Simulation summary

HSE06 predicts that Na₂KSbCl₆ in R3 has a calculated band gap of 4.51 eV.

r²SCAN gives PtMgGd in P-62m an abs. cross section per particle volume (small sphere in water, 400–700 nm) of 23 μm²/μm³ and an abs. cross section per particle volume (small sphere in water, 700–1350 nm) of 6.0 μm²/μm³.

r2SCAN shifted to the HSE06 gap gives AgSnS₂O₈ in R-3 a calculated absorption edge offset above Eg of 0.25 eV, a direct absorption onset at α = 10 μm⁻¹ of 1.38 eV, a direct contribution to the absorption coefficient at 589 nm of 0.00 per μm and a maximum theoretical PV efficiency for a 0.5-micrometer-thick absorber (direct absorption only) of 4.1 %.

r²SCAN gives Th6Mn23-type Fe₂₃Zr₆ a main component Vzz of the EFG tensor at Zr of 6.84 ×10²¹ V/m², a ηQ(Zr) of 0.00, a modulus of the zirconium nuclear quadrupole coupling e²Qq/h of 29.1 MHz and a highest-frequency Zr NQR line of 8.73 MHz.

r²SCAN predicts that Zr2SiAsS2 in P-4m2 has an abs. cross section per particle volume (small sphere in water, 400–700 nm) of 12 μm²/μm³ and an abs. cross section per particle volume (small sphere in water, 700–1350 nm) of 7.0 μm²/μm³.

r²SCAN predicts that Na3WO3N in Pmn21 has an electron effective mass of 0.82 m_0.

r2SCAN+U shifted to the HSE06 gap gives MgMnO₅As in P2₁2₁2₁ a direct absorption onset at α = 1 μm⁻¹ of 3.36 eV, a calculated absorption edge offset above Eg of 0.54 eV, a direct absorption onset at α = 10 μm⁻¹ of 3.65 eV, a direct contribution to the absorption coefficient at 589 nm of 0.00 per μm and a maximum theoretical PV efficiency for a 0.5-micrometer-thick absorber (direct absorption only) of 2.4 %.

r²SCAN predicts that CaBiO3 in C2/c has an E_hull of 39 meV/atom, a cohesive energy of 4.55 eV atom⁻¹, a mass per unit volume of 6.77 g/cm³ and a formation energy per atom including spin-orbit coupling of -1.880 eV atom⁻¹.

r2SCAN+rVV10 gives BaSrGa in I4mm a Ba 5d contribution to N(EF) in states per eV per Ba atom of 0.61, a Sr 4d contribution to N(EF) in states per eV per Sr atom of 0.40, a Ga 4s contribution to N(EF) in states per eV per Ga atom of 0.043 and a Ga 4p contribution to N(EF) in states per eV per Ga atom of 0.63.

r2SCAN+rVV10 predicts that UNiBa₂S₅ in Cmc2₁ has a main component Vzz of the EFG tensor at Ni of 11.2 ×10²¹ V/m², a ηQ(Ni) of 0.46, a modulus of the nickel nuclear quadrupole coupling e²Qq/h of 44.0 MHz and a highest-frequency Ni NQR line of 22.8 MHz.

r2SCAN+rVV10 gives NiIrTe4 in P2/m a Te 5p electron count per atom (filled states) of 4.1 and a normalized first moment of the occupied Te 5p projected density of states about EF of -3.51 eV.

r²SCAN gives ZrTiTe in Pnma an intensity reflection coefficient at 450 nm of 53 %, an intensity reflection coefficient at 550 nm of 54 %, an intensity reflection coefficient at 633 nm of 54 % and an intensity reflection coefficient at 650 nm of 54 %.